Computed values

With r2SCAN+rVV10//rev-vdW-DF2, we obtain for the bond-breaking step (CH3)3CNH2* → (CH3)3CNH* + hydrogen adatom on molybdenum (110) with a preadsorbed CH2CHCHCH2 density of 1.8 nm⁻² (1.12 nm² cell) (remark: the same calculation in rev-vdW-DF2 missed its lab check on clean surfaces' barriers; the layer has a lower arrangement that the search missed; any barrier to entering the layer is left out) an E_TS relative to the gas-phase reactant of -0.60 eV.
Calculations on HCHO(ads) → HCO(ads) + H(ads) on Ru(0001) at an O precoverage of 11.8 nm⁻² (1.02 nm² cell) with optB88-vdW//rev-vdW-DF2 (remark: the same calculation in rev-vdW-DF2 missed its lab check on clean surfaces' barriers; the barrier may be too high, as the path starts above the reactants' lowest state; any barrier to entering the layer is left out) yield an E_TS relative to the gas-phase reactant of 0.25 eV.